Computed values

Task: estimate the optB88-vdW result for a nanosheet of Mo2W2STe7 in No. 6 (1-layer slab).
Answer: D(E) averaged from about 0.2 eV below to about 0.2 eV above E_F 0.289 states/eV per atom